Computed values

At the MS1 level, Cu2In2STe3 in C2 (remark: doubtful: the gap is so narrow that the bands may be inverted) shows an electron effective mass m* of 0.04 m0. According to AM05, LiCd2GaS4 in I-42m, no. 121 has an electron effective mass m* of 0.21 m0. At the r²SCAN+SOC level, KTlI2 in R3m shows an electron effective mass m* of 0.43 m0. According to DFT-r2SCAN, Cs4Pt2S2TeSe in Cm, no. 8 (remark: doubtful) has an electron effective mass m* of 0.94 m0. At the DFT-r2SCAN level, cubic perovskite CsHgF3 in Pm-3m (-2.4% biaxial strain in the (111) plane) shows an electron effective mass m* of 0.35 m0. According to DFT-PBEsol, Na2CaSnBr6 in R3, no. 146 (remark: doubtful) has an electron effective mass m* of 1.19 m0. According to DFT-HSE06, ZnGa2SnAs4 in I-42m, no. 121 has an electron effective mass m* of 0.05 m0. According to DFT-PBEsol, BeMg4S4Te in R3m, no. 160 has an electron effective mass m* of 0.25 m0. At the rVV10 level, PtSe2Br6 in P-1, no. 2 (remark: doubtful) shows an electron effective mass m* of 0.44 m0. At the GLLB-SC level, Ga8TeSe7 in P3m1 shows an electron effective mass m* of 0.15 m0. At the HISS level, Ti2Ni2InBi in I-42d, no. 122 (remark: doubtful) shows an electron effective mass m* of 0.49 m0. According to optB88-vdW, K2SrCdCl6 in Fm-3m, no. 225 has an electron effective mass m* of 0.39 m0. According to SOGGA11, AgCuAl2S4 in I-42m has an electron effective mass m* of 0.21 m0. According to TM, CsRbGeF4Br2 in I-4m2, no. 119 has an electron effective mass m* of 0.61 m0. According to r²SCAN+D3(BJ)-ATM, InGa4Sb2P3 in Cm, no. 8 (remark: doubtful) has an electron effective mass m* of 0.09 m0. At the DFT-PBEsol level, Cs2PbBr2ClI in I4mm shows an electron effective mass m* of 0.26 m0. At the DFT (LDA) level, RaPbWO6 in P312, no. 149 shows an electron effective mass m* of 0.42 m0. At the GLLB-SC level, SnGe2Se6 in C2/c, no. 15 shows an electron effective mass m* of 0.32 m0. According to vdW-DF2, YHTeSe in Pm has an electron effective mass m* of 1.18 m0. According to N12-SX, HgCdSSe in R3m, no. 160 has an electron effective mass m* of 0.07 m0. At the DFT-PBEsol level, NaAlS2 in R-3m, no. 166 shows an electron effective mass m* of 0.41 m0. At the WC level, CsBeAs in P4/nmm, no. 129 shows an electron effective mass m* of 0.15 m0. According to mTASK, SnPbSi2O8 in Cmm2, no. 35 has an electron effective mass m* of 0.30 m0. At the DFT-r2SCAN level, HgMg3S2Te2 in R3m, no. 160 shows an electron effective mass m* of 0.15 m0. According to DFT-PBEsol, SrMg4S3O2 in Cm, no. 8 has an electron effective mass m* of 0.28 m0. According to DFT-r2SCAN, Cs2NaLiS2 in P-4m2, no. 115 (remark: doubtful) has an electron effective mass m* of 0.73 m0. According to SCAN, In3AlAs3Sb in Pmm2, no. 25 (remark: doubtful: the gap is so narrow that the bands may be inverted) has an electron effective mass m* of 0.02 m0. According to r²SCAN+D4, B3GaN4 in P3m1, no. 156 has an electron effective mass m* of 1.29 m0. According to DFT-r2SCAN, AgCd2InS4 in I-42m, no. 121 has an electron effective mass m* of 0.14 m0. At the DFT-PBEsol level, CsKBi2O4 in C2 shows an electron effective mass m* of 0.70 m0. According to DFT-r2SCAN, Na2AlGaS4 in I-42m, no. 121 has an electron effective mass m* of 0.28 m0. According to TASK, SnGe2O6 in P-31m, no. 162 has an electron effective mass m* of 0.26 m0.